crystal  space group  case  method  ΔEf [eV]
ordered AlP₀.₅As₀.₅  Cm  neutral As vacancy (V_As) (site 3 of 3), 48-atom cell, from the pure elements  MACE-MPA-0 (machine-learned potential)  3.34